CaRhIn2 in Cmcm, #63; DFT-r2SCAN; N_3d(E_F) of Ca in states/(eV·Ca atom): 0.27; N_4d(E_F) of Rh in states/(eV·Rh atom): 0.47; N_5s(E_F) of In in states/(eV·In atom): 0.051; N_5p(E_F) of In in states/(eV·In atom): 0.44